First-principles data

DFT (r2SCAN) run on InGa3N2As2 [Pm] finished: length of lattice vector a = 6.078 Å, b-axis lattice constant = 3.664 Å, c-axis lattice parameter = 6.375 Å
DFT (LDA) run on TiNb2Mo [F-43m] (remark: without LO-TO splitting) finished: highest phonon wavenumber at q = 0 (without LO–TO splitting) = 246 cm^-1
DFT (r2SCAN) run on BaV3O8 [P2_1/m], Zn_V center (site 3 of 3), substituted fraction x = 1/12 finished: total spin magnetic moment of the cell = 1 μ_B, maximum local spin moment = 0.377 μ_B
DFT-PBEsol run on BeCdSe2 [Pmc21], (010) surface, 13.9 Å film finished: EA = 3.73 eV
hybrid DFT (HSE06) run on Sr2Zr3O8 [C2/m] finished: mean atomic volume = 15.3 Å³/atom
BEEF-vdW run on Sc3FeC3 [Cmcm], V_Fe^0 center, supercell of 28 atoms finished: average DOS within approximately ±0.4 eV of the Fermi level = 0.515 states/eV per atom, spin polarisation near the Fermi level = 9.52 %, total spin magnetic moment of the cell = 3.063 μ_B, maximum local spin moment = 0.975 μ_B
SevenNet-l3i5 (machine-learned potential) run on Y8FeSb3TeSe3 [C2/m] finished: maximum zone-centre vibrational frequency of the computational cell = 181.4 cm^-1, formation energy referenced to the R-3m phases of Y8FeSb3Te4 and Y8FeSb3Se4 = 17.28 meV atom⁻¹
hybrid DFT (HSE06) run on Hf2MnPd9 [P4/mmm] finished: average DOS within approximately ±0.4 eV of the Fermi level = 0.258 states/eV per atom, spin polarisation near the Fermi level = -2.78 %, maximum local spin moment = 4.531 μ_B